Q: What does rev-vdW-DF2//r2SCAN+rVV10 give for HfCl4 adsorbed on a full inhibitor layer of (dimethylamino)dimethyl(3,3,3-trifluoropropyl)silane (bound by SiMe2(C2H4CF3)(NMe2) → SiC7H15NF3* + ½ H2; 1.9 per nm²), less one molecule per cell, on bare ruthenium(0001) (1.57 nm² cell) (remark: not checked against measurements)?
A: The ΔE_ads for the molecularly adsorbed state (negative = stable) is -2.68 eV.

Q: What does rev-vdW-DF2//r2SCAN+rVV10 give for MoF6 adsorbed on a full inhibitor layer of butylphosphonic acid (bound by BuPO3H2 → PC4H10O3* + ½ H2; 5.4 per nm²), less one molecule per cell, on bare W(110) (1.48 nm² cell) (remark: not checked against measurements; the reference layer relaxed to a lower form)?
A: The ΔE_ads for the molecularly adsorbed state (negative = stable) is -2.75 eV.

Q: What does rev-vdW-DF2//r2SCAN+rVV10 give for bis(ethylcyclopentadienyl)ruthenium adsorbed on a full inhibitor layer of trimethoxy(propyl)silane (bound by Si(nPr)(OMe)3 + H* → SiC5H13O2* + CH4O; 1.8 per nm²), less one molecule per cell, on TiN(111), with a full layer of O in the places of the next N, and H on one O in three (1.62 nm² cell) (remark: not checked against measurements)?
A: The ΔE_ads for the molecularly adsorbed state (negative = stable) is -1.31 eV.

Task: estimate the r2SCAN+rVV10 result for MoCl5 adsorbed on a full inhibitor layer of (dimethylamino)dimethyl(3,3,3-trifluoropropyl)silane (bound by SiMe2(C2H4CF3)(NMe2) → SiC7H15NF3* + ½ H2; 2.0 per nm²), less one molecule per cell, on bare molybdenum(110) (1.54 nm² cell) (remark: not checked against measurements).
Answer: ΔE_ads for the molecularly adsorbed state (negative = stable) -6.88 eV

Task: estimate the rev-vdW-DF2//r2SCAN+rVV10 result for H2 adsorbed on a full inhibitor layer of butyltrihydroxysilane (bound by Si(nBu)(OH)3 + NH2* → SiC4H11O3* + NH3; 3.4 per nm²) on amorphous Si3N4 with surface densities of 4.3 NH2 and 4.3 NH per nm² (1.16 nm² cell) (remark: r2SCAN+rVV10 missed its lab check on layers' densities and losses; one patch of a glass that a learned potential made; the slab has a lower form).
Answer: ΔE_ads for the molecularly adsorbed state (negative = stable) -0.03 eV

Task: estimate the rev-vdW-DF2//r2SCAN+rVV10 result for H2 adsorbed on a full inhibitor layer of butanoic acid (bound by nPrCOOH → C4H7O2* + ½ H2; 6.1 per nm²) on bare copper(111) (1.48 nm² cell) (remark: r2SCAN+rVV10 missed its lab check on layers' densities and losses).
Answer: ΔE_ads for the molecularly adsorbed state (negative = stable) 0.01 eV

Task: estimate the HSE06-D3(BJ)//r2SCAN+rVV10 result for tris(methylcyclopentadienyl)yttrium adsorbed on a full inhibitor layer of (dimethylamino)trimethylsilane (bound by SiMe3(NMe2) + H* → SiC3H9* + C2H7N; 2.5 per nm²) on amorphous HfO2 surface with an OH density of 6.7 nm⁻² (1.19 nm² cell) (remark: not checked against measurements; one patch of a glass that a learned potential made).
Answer: ΔE_ads for the molecularly adsorbed state (negative = stable) -1.01 eV

Q: What does r2SCAN+rVV10 give for tetrakis(dimethylamido)hafnium adsorbed on a full inhibitor layer of (dimethylamino)trimethylsilane (bound by SiMe3(NMe2) + H* → SiC3H9* + C2H7N; 2.8 per nm²) on hydroxylated wz-ZnO(0001) slab with a bridging OH surface density of 5.6 nm⁻² (1.44 nm² cell) (remark: not checked against measurements; the polar slab has an unscreened field)?
A: The ΔE_ads for the molecularly adsorbed state (negative = stable) is -0.56 eV.

Task: estimate the r2SCAN+rVV10 result for HfCl4 adsorbed on a full inhibitor layer of aniline (bound by aniline → C6H6N* + H*; 3.6 per nm²), less one molecule per cell, on bare Si-Co-Si-terminated CoSi2(111) surface (1.10 nm² cell) (remark: not checked against measurements).
Answer: ΔE_ads for the molecularly adsorbed state (negative = stable) -1.32 eV

Q: What does rev-vdW-DF2//r2SCAN+rVV10 give for dicarbonyl(cyclopentadienyl)cobalt adsorbed on a full inhibitor layer of bis(dimethylamino)dimethylsilane (bound by SiMe2(NMe2)2 + H* → SiC4H12N* + C2H7N; 2.1 per nm²) on amorphous SiO2 surface with an OH density of 4.1 nm⁻² (1.45 nm² cell) (remark: not checked against measurements; one patch of a glass that a learned potential made; the slab has a lower form)?
A: The ΔE_ads for the molecularly adsorbed state (negative = stable) is -0.60 eV.

Q: What does r2SCAN+rVV10 give for MoCl5 adsorbed on H-terminated Si(110) (one H per top-layer Si atom) (1.25 nm² cell) (remark: not checked against measurements)?
A: The ΔE_ads for the molecularly adsorbed state (negative = stable) is -0.49 eV.

Q: What does HSE06-D3(BJ)//r2SCAN+rVV10 give for tricarbonyl(trimethylenemethane)ruthenium adsorbed on a full inhibitor layer of (dimethylamino)trimethylsilane (bound by SiMe3(NMe2) + H* → SiC3H9* + C2H7N; 2.8 per nm²), less one molecule per cell, on wurtzite-type CoO(0001) surface with a bridging OH coverage of 5.7 nm⁻² (model of the native oxide of Co) (1.40 nm² cell) (remark: not checked against measurements)?
A: The ΔE_ads for the molecularly adsorbed state (negative = stable) is -0.85 eV.

Q: What does rev-vdW-DF2//r2SCAN+rVV10 give for H2O adsorbed on a full inhibitor layer of ethanol (bound by EtOH + OH* → C2H5O* + H2O; 4.7 per nm²) on amorphous Ta2O5 with 4.7 OH per nm² (1.27 nm² cell) (remark: r2SCAN+rVV10 missed its lab check on layers' densities and losses; one patch of a glass that a learned potential made; the slab has a lower form)?
A: The ΔE_ads for the molecularly adsorbed state (negative = stable) is -0.60 eV.